Simulation summary

free pair of neutral hydrogen and helium atoms, lowest electronic state found, relative to the separate atoms; scalar-relativistic LDA (remark: not checked against measurements); potential energy of interaction with the atoms 0.25 Å apart: 39.47 eV; potential energy of interaction with the atoms 0.3 Å apart: 26.98 eV; potential energy of interaction with the atoms 0.35 Å apart: 19.29 eV; potential energy of interaction with the atoms 0.4 Å apart: 14.36 eV; potential energy of interaction with the atoms 0.45 Å apart: 11.05 eV; potential energy of interaction with the atoms 0.5 Å apart: 8.740 eV
Nb(110)/w-Al0.67Sc0.33N(0001)/Nb(110) capacitor in short circuit, 8 cation planes thick, ordered alloy with zigzag chains of the rarer cation, bcc Nb strained to fit the film, abrupt single-domain model; LDA on r²SCAN+rVV10 geometries (remark: the same calculation in HSE06 missed its lab check; the electrode is strained by up to 5.1%); electron Schottky barrier height with polarization pointing away from the interface: 0.55 eV; electron SBH at the interface on the head side of the polarization vector: 0.62 eV; Schottky barrier for holes ΦBp (P away from the contact): 2.22 eV; p-type Schottky barrier with polarisation pointing towards the interface: 2.15 eV
gaseous CrO2Cl2, name: dichlorodioxochromium; binary-encounter-Bethe (BEB) theory on Hartree-Fock orbitals with an ωB97M-V threshold (remark: not checked against measurements; its ionization threshold is unsure; Hartree-Fock's electronic state may differ from DFT's); total ionisation cross section σ_ion for 200 eV electrons: 8.79 Å²; total ionisation cross section σ_ion for 500 eV electrons: 5.43 Å²; total ionisation cross section σ_ion for 1000 eV electrons: 3.37 Å²
[CH3][N]1[SiH]2[N]([CH3])[C]12[CH3] adsorbed on Co(0001); rev-vdW-DF2 (remark: some starts fell apart, so it may be short-lived); vibrational zero-point energy change accompanying adsorption: 0.01 eV; sum of net atomic Bader charges over the adsorbate: 0.43 e; ΔWF on adsorption, 0.85 nm² per adsorbate: -2.34 eV; highest-frequency harmonic mode of the adsorbate: 3049 cm-1